{"compound": "PtGaSi2", "space_group": "Cmcm", "method": "r2SCAN meta-GGA", "formation energy per atom [eV/atom]": -0.24}
{"compound": "monoclinic K4Ti5(CN2)10", "space_group": "C2/m", "method": "r2SCAN meta-GGA", "formation energy per atom [eV/atom]": -0.49}
{"compound": "trigonal Li2Mn3GeO6", "space_group": "P-31m", "method": "r2SCAN+U", "formation energy per atom [eV/atom]": -1.98}
{"compound": "monoclinic Ba4Lu2O4(O2)3", "space_group": "P2/c", "method": "r2SCAN meta-GGA", "formation energy per atom [eV/atom]": -2.63}
{"compound": "orthorhombic BaSn2AsN", "space_group": "Pna21", "method": "r2SCAN meta-GGA", "formation energy per atom [eV/atom]": -0.50}
{"compound": "hexagonal WFe2", "space_group": "P63/mmc", "system": "(10-11) facet", "method": "r2SCAN meta-GGA", "surface energy per unit area [J/m^2]": 2.90}
{"compound": "tetragonal Ba122", "space_group": "I4/mmm", "method": "r2SCAN meta-GGA", "site magnetic moment (max.) [μ_B]": 2.91, "magnetisation μ_0M [T]": 0.00, "absolute value of the spin polarization at E_F [%]": 0.00, "ferromagnetic stabilization energy relative to the lowest competing magnetic order [meV per magnetic atom]": -279, "lab value": "ordered moment 0.87 μB (for Fe)"}
{"compound": "orthorhombic Cu2PSe4F", "space_group": "C2221", "method": "r2SCAN+rVV10", "net magnetic moment μ [μB/atom]": 0.00}
{"compound": "tetragonal Ti2MnGa5", "space_group": "P4/mmm", "method": "GGA-PBEsol", "formation energy per atom [eV/atom]": -0.40}
{"compound": "monoclinic Y2CoTi2N5", "space_group": "C2/m", "method": "r2SCAN meta-GGA", "formation energy per atom [eV/atom]": -1.54}
{"compound": "orthorhombic MgNb2RuSe6", "space_group": "Pmn21", "method": "r2SCAN+rVV10", "mass per unit volume [g/cm^3]": 6.59, "formation energy ΔE_cp relative to the most competing phases [meV atom⁻¹]": 80, "cohesive energy [eV/atom]": 4.75, "density of states at the Fermi level [per eV per atom]": 0.19}
{"compound": "CsV3Se3", "space_group": "P21/m", "method": "r2SCAN+rVV10", "remark": "the magnetic order is undecided", "site magnetic moment (max.) [μ_B]": 1.50, "magnetisation μ_0M [T]": 0.00, "absolute value of the spin polarization at E_F [%]": 0.00}